Calculated properties

Compound; Symmetry; System; Theory; Remark; Result
HfTiV2Se2Te6; P1, #1; -; HSE06+D3(BJ); -; theoretical VBM–CBM gap 0.00 eV
YLu2TaO7; Cmcm; -; DFT (PBEsol); -; volume per atom 12.6 Å³/atom
C6Cl4O2; P21/c, #14; under 3 GPa; HSE06+D3(BJ); -; wavenumber of the lowest-lying optical phonon at the Brillouin zone centre (negative if imaginary) 29.86 1/cm
Ca6SnSiO2; P4/mmm, #123; biaxially strained by +2.4% in the (110) plane; SevenNet-l3i5 (machine-learned potential); -; volume per atom 22.6 Å³/atom
CdSnBe2Te4; C2, #5; -; DFT (PBEsol); -; "mass per unit volume 5.712 g/cm3; average nearest-neighbour interatomic distance 2.531 Å; cell length a 8.511 Å; lattice parameter b 10.43 Å; c 6.494 Å; angle between the a and c axes of the conventional cell 130.0 °"
RbFeO6I; P312; at 10 GPa; AM05+U; -; max. atomic spin moment ms 3.812 Bohr magnetons
TaNbMo2; Pmmm, #47; biaxially strained by -1% in the (010) plane; DFT (PBEsol); -; wavenumber of the lowest-lying optical phonon at the Brillouin zone centre (negative if imaginary) 163.9 1/cm
NaCrTe2; P-3m1, #164; -; DFT (r2SCAN); doubtful; electron effective mass 0.34 m_e
Al3B3Sb4As2; P3m1; -; PET-OMAD-S (machine-learned potential); without LO-TO splitting; top zone-centre optical mode 596 1/cm
MnPd3Ni4; Immm, #71; in the MnPd3Cu4 lattice; DFT (r2SCAN); -; "average nearest-neighbour interatomic distance 2.552 Å; average distance from the Ni site to its 12 nearest neighbors 2.627 Å"
C12H12O4; C2/m; at 1.5 GPa; DD-r2SCANH; -; theoretical VBM–CBM gap 7.73 eV
Sc2TeSe; P1, #1; -; SevenNet-l3i5 (machine-learned potential); -; "isotropic shear modulus μ (Hill approximation) 31.70 GPa; Hill Young's modulus EH 83.24 GPa; highest Γ-point phonon frequency of the simulation cell 218.9 1/cm; relative energy vs. the R3m ordering with 40% heteroatomic pairs 31.11 meV atom⁻¹; Voigt-Reuss-Hill Poisson ratio ν_VRH 0.313; vL (polycrystal) 4.686 km s⁻¹"
C5H6O2; P21/c, #14; -; B1WC; -; theoretical VBM–CBM gap 4.06 eV
orthorhombic copper zinc silicon selenide; -; under 2 GPa; mBJ; -; "threshold energy for strong absorption (10 per micrometer) 2.758 eV; 589 nm reflectivity 25.15 %; refractive index at a wavelength of 589 nm 3.004; k (589 nm) 0.149; refractive index at a wavelength of 193 nm 2.524; k (193 nm) 1.756"
C14H14N4O6; P-1, #2; under 4.5 GPa; HSE06+D3(BJ); doubtful; hole effective mass (harmonic mean over directions) 6.721 m_e
Ta3NbO10; Cm; -1.6% biaxial strain in the (001) plane; PET-OMat-S+D3(BJ) (machine-learned potential); -; volume per atom 13.8 Å³/atom